formula & space group & system & method & result \\
\hline
N6 Nb1 Ta5 & P$\bar{6}$, no. 174 & +2.4% uniaxial strain along [11-20] & DFT (PBEsol) & mean density of states in a window of roughly ±0.4 eV centred on E$_F$ 0.113 states/eV per atom; ΔE vs. the undeformed cell 8.421 meV/atom; uniaxial tensile stress (negative in compression) 10.25 GPa \\
Ni5 Pd3 Si8 & Pm, no. 6 & +3% biaxial strain in the (010) plane, other dimensions held & PW91 & mean density of states in a window of roughly ±0.4 eV centred on E$_F$ 0.328 states/eV per atom \\
C2 Sc1 Ta1 & R$\bar{3}$m, no. 166 & - & DFT (PBE) & mean density of states in a window of roughly ±0.4 eV centred on E$_F$ 0.156 states/eV per atom \\
Al1 N2 Ta1 & P$\bar{6}$, no. 174 & - & RPBE & mean density of states in a window of roughly ±0.4 eV centred on E$_F$ 0.200 states/eV per atom \\